Simulation summary

Task: estimate the r²SCAN on r²SCAN+rVV10 geometries result for a surface W atom (bonded to 2 O and 10 W, and to Cl of the adsorbate; 1.1 Å below the adsorbate-free surface's top heavy atom; one of 2 alike) beside the adsorbed product of the step TiCl4 → TiCl3* + Cl* on O(2×1)/W(110) with threefold-hollow adsorption at θ_O = 0.5 (adsorbed at an areal density of 0.88/nm²) (remark: the product may have lower forms).
Answer: W Bader charge (ground state) 0.75 e, final-state partial charge on W from Bader analysis, including the charge of the core hole 0.20 e and max–min spread in initial-state W 4f7/2 chemical shifts among like atoms 0.08 eV